Computed values

TASK run on C on Ga's site with added H near the interface of Si3N4 on the polar faces of GaN, at a depth of 0.5 Å in GaN, measured from interface 1 between its Ga face (0001) and Si₃N₄ (remark: one site in one model; one charge is only metastable; includes a wider rearrangement of the stack; the same calculation in HSE06 missed its lab check) finished: trap energy ET − EV for the -1/-2 transition, with respect to the GaN valence band = 3.22 eV
HSE06 run on near-interface O vacancy in Al₂SiO₅/GaN(0001), GaN(0001) Ga-face/amorphous Al₂SiO₅, interface 1, 3.0 Å into the Al₂SiO₅, site with 1 Al + 1 Si nearest neighbours (remark: one site in one model; a metastable level; this method missed its lab check) finished: trap energy ET − EV for the +1/0 transition, with respect to the GaN valence band = 1.47 eV, (+1/0) charge transition level below the CBM of GaN = 1.74 eV, Et − Ev (+1/0), a-Al₂SiO₅ = 2.30 eV, thermodynamic transition level (+1/0), energy below the conduction band minimum of amorphous Al₂SiO₅ = 3.42 eV
HSE06 run on near-interface N vacancy in SiO₂/GaN(1-100), d_int = 0.5 Å (in GaN, from interface #1) (remark: one site in one model; the defect moves or rebonds away from this site; includes a wider rearrangement of the stack; this method missed its lab check) finished: trap energy ET − EV for the +3/+1 transition, with respect to the GaN valence band = 1.71 eV
r2SCAN run on near-interface O vacancy in HfO₂/GaN(0001), 4.7 Å into amorphous HfO₂ from interface 2 (N face, (000-1), of GaN), site bonded to 3 Hf (remark: one site in one model; one charge is only metastable; the glass itself may hold the carrier; not converged with the cell's size; a lower structure may be missing; the same calculation in HSE06 missed its lab check) finished: trap energy ET − EV for the +2/+1 transition, with respect to the GaN valence band = 3.18 eV, trap energy ET − EV for the +2/0 transition, with respect to the GaN valence band = 2.93 eV